Crystal & Symmetry & System & Method & Average nearest-neighbor outward relaxation at the defect site [angstrom] & Displacement d$_{max}$ of the most displaced host atom [angstrom] \\
\hline
InGa4Sb5 & Cm & neutral Ga vacancy (site 4 of 4), 30-atom cell & DFT-PBEsol & -0.491 & 1.969 \\